In4SiS3 [P2/c] by HSE06 (remark: doubtful: it includes the strain energy of another functional's geometry) → energy of formation -0.29 eV/atom
monoclinic C7H5IO2 [P2_1, monoclinic] by LDA (remark: doubtful: it includes the strain energy of another functional's geometry) → energy of formation -0.25 eV/atom
orthorhombic Sc3Ti3Rh4In6 [Amm2, orthorhombic] by PBEsol → energy of formation -0.59 eV/atom
trigonal MgPbZn4Te6 [P3m1, trigonal] by LDA → energy of formation -0.29 eV/atom